WH3(O)F + AlH3 → WH4(O) + AlH2F (gas-phase ligand exchange) by collision-limit rate theory on ωB97M-V//ωB97X-D3(BJ) (remark: not checked against measurements; no saddle was found, and the real rate may be far lower; the pair may be trapped as a complex) → log₁₀ of an upper limit to the reaction efficiency per collision at 100 °C in the high-pressure limit -0.6, log₁₀ of an upper limit to the reaction efficiency per collision at 200 °C in the high-pressure limit -0.4, log₁₀ of an upper limit to the reaction efficiency per collision at 300 °C in the high-pressure limit -0.3, log₁₀ of an upper limit to the reaction efficiency per collision at 400 °C in the high-pressure limit -0.2
gas-phase protolysis NiH(tmeda)Cl + H2 → NiH2(tmeda) + HCl, tmeda: tetramethylethylenediamine by collision-limit rate theory on ωB97M-V//ωB97X-D3(BJ) (remark: this method missed its lab check on rates; no saddle was found, and the real rate may be far lower; a ground state's spin is unsure; needs a change of spin, so may be far slower) → log10 of an upper bound on the reaction probability per collision (100 °C, triplet path, high-pressure limit) -19.3, log10 of an upper bound on the reaction probability per collision (200 °C, triplet path, high-pressure limit) -15.3, log10 of an upper bound on the reaction probability per collision (300 °C, triplet path, high-pressure limit) -12.7, log10 of an upper bound on the reaction probability per collision (400 °C, triplet path, high-pressure limit) -10.9